Q: What does r2SCAN+rVV10 give for ferberite (iron tungstate)?
A: The formation enthalpy is -2.09 eV per atom.
In experiments on it, the formation enthalpy is -1154.8 kJ/mol (ferberite, 298.15 K).